Calculated properties

harmonic transition-state theory on r2SCAN+rVV10//rev-vdW-DF2 predicts that the reaction Rh(Me-amd)(CO)2* → Rh(CH3NC(CH3)NCH2)(CO)2* + H* on Rh(111) precovered with 10.2 Si per nm² (1.57 nm² cell, Me-amd: N,N'-dimethylacetamidinate) (remark: the same calculation in rev-vdW-DF2 missed its lab check on clean surfaces' barriers; the slab's lower magnetic state isn't used; may be too fast, as any rise to the separated fragments isn't counted) has a log10 of the fraction of gas-phase collisions with the surface that lead to reaction at 300 °C of 0.0.

harmonic transition-state theory on optB88-vdW//rev-vdW-DF2 gives the reaction Ir(C2H4)2(Cp)* → Ir(C2H4)(Cp)* + C2H4* on Ir(211) precovered with 7.7 NH per nm² (slab area 1.82 × 10⁻¹⁴ cm² per cell) (remark: the same calculation in rev-vdW-DF2 missed its lab check on clean surfaces' barriers; the barrier may be too high, as the path starts above the reactants' lowest state; DFT didn't follow the whole path; may be too fast, as any rise to the separated fragments isn't counted) a common logarithm of the reaction probability per surface collision from the gas phase at 300 °C, layer blocking not included of -2.3.

harmonic transition-state theory on rev-vdW-DF2 predicts that the reaction Ru(EtCp)2* → Ru(EtCp)* + (EtCp)* on Ru(10-15) precovered with 5.9 NH per nm² (slab area 1.69 × 10⁻¹⁴ cm² per cell) (remark: this method missed its lab check on clean surfaces' barriers; the barrier may be too high, as the path starts above the reactants' lowest state; the layer rearranges into a higher form than its reference, and a lower one may exist; the search may have missed a lower arrangement of the layer; may be too fast, as any rise to the separated fragments isn't counted) has a common logarithm of the reaction probability per surface collision from the gas phase at 300 °C, layer blocking not included of 0.0.

harmonic transition-state theory on rev-vdW-DF2 gives the reaction Mo(PhMe)2* → Mo(PhMe)* + PhMe* on Mo(110) precovered with 1.1 PhMe per nm² (slab area 1.75 × 10⁻¹⁴ cm² per cell) (remark: this method missed its lab check on clean surfaces' barriers; the barrier may be far too high, as the path may not begin at the reactant's lowest pose; the path may rise further; any barrier to entering the layer is left out; only an estimate, as no saddle converged; may be too fast, as any rise to the separated fragments isn't counted) a common logarithm of the reaction probability per surface collision from the gas phase at 300 °C, layer blocking not included of 0.0.